| Crystal | Space group | Case | Method | Calculated maximum gap around the Fermi energy [eV] | Calculated energy separation between the highest filled and lowest empty states [eV] |
|---|---|---|---|---|---|
| Pb2Cd2SSe3 | P1 | - | r²SCAN0 | 2.852 | 2.852 |
| Al₂AsIn₂P₃ | Fmm2, #42 | Ge-for-As substitution (Ge_{As}), 1 in 4 | BLYP | 1.060 | 0.000 |